We ran HSE06 on V2P3 (space group C2/m) and found that its calculated bandgap energy is 0.0 eV.
We ran HSE06 on PbS2 (space group P-3m1) and found that its calculated bandgap energy is 0.9 eV.
When Pt2InSbSe2 (space group P21) is calculated with HSE06, the calculated bandgap energy is 0.0 eV.
We ran DD-r2SCANH with spin-orbit coupling on ZnGa12As2Te13 (space group Cm) and found that its calculated bandgap energy is 1.0 eV.
We ran HSE06 on LiCaN (space group Pca21) and found that its calculated bandgap energy is 2.5 eV.
In experiments on AgAlO2 (Pna21), the band gap is 2.95 eV (orthorhombic β). When silver aluminate (space group Pna21) is calculated with HSE06, the calculated bandgap energy is 2.4 eV.
We ran HSE06 on RbLi2I3 (space group Pmn21) and found that its calculated bandgap energy is 4.6 eV.
We ran r2SCAN on Nb2GaSi3 (space group Amm2) and found that its calculated bandgap energy is 0.0 eV.